First-principles data

| compound | symmetry | method | avg. NN distance at the Be site (6 neighbors) [Å] |
|---|---|---|---|
| Be5NbO6 | No. 12 | r2SCAN | 1.953 |
| MgPbBeSnTe4 | No. 10 | r2SCAN | 2.817 |